Se at the coincidence interface between Cu(111) and bcc Ta(110), solute replacing Cu at its most open site, area per solute 0.78 nm², 14:10 surface unit-cell matching, misorientation 10.2°, Ta ε = 3.1% / -2.7% | r2SCAN (remark: not checked against measurements; an idealized interface, with no sites tried inside the Ta) | segregation energy from a substitutional site in bulk Cu (negative if bound): -0.86 eV
gaseous Nb(tBu)F4, name: (tert-butyl)tetrafluoroniobium | binary-encounter-Bethe (BEB) theory on G0W0 levels//ωB97X-D3(BJ) (remark: not checked against measurements) | electron-impact ionization rate coefficient (Maxwellian electrons, kT = 2 eV): 1.9e-16 m³/s | electron-impact ionization rate coefficient (Maxwellian electrons, kT = 3 eV): 2e-15 m³/s | electron-impact ionization rate coefficient (Maxwellian electrons, kT = 5 eV): 1.7e-14 m³/s | electron-impact ionization rate coefficient (Maxwellian electrons, kT = 10 eV): 1.1e-13 m³/s